Calculated properties

Gd₂MoO₃(SeO₃)₃ (space group #2), T = 300 K by r²SCAN → lattice thermal conductivity (a) 3.9 W/(m K), lattice thermal conductivity (b) 3.8 W/(m K), lattice thermal conductivity (c) 2.3 W/(m K)
Ag₂HgGeSeS₃ (space group #8) by r²SCAN → mean phonon frequency (Ag) 68 cm-1, mean phonon frequency (Hg) 53 cm-1, mean phonon frequency (Ge) 198 cm-1, mean phonon frequency (Se) 145 cm-1, mean phonon frequency (S) 246 cm-1